Crystal & System & Functional & A_iso(¹³C) [MHz] & ¹³C anisotropic hyperfine parameter b (A∥ = a + 2b) [MHz] & Voronoi atomic spin population ρ [electrons] \\
\hline
4H-SiC & nearest-neighbor Mg_{Si}–H_{i} pair, 4H polytype, charge +1, spin 1, on the quasi-cubic site of Si, about Cs symmetry, nucleus: C with 3 Si at 1.85 to 1.86 Å and 1 Mg at 2.16 Å, 3.39 Å from the atom with the most spin & DD-PBE0 on HSE06 geometries & 16.0 & 15.7 & 0.335 \\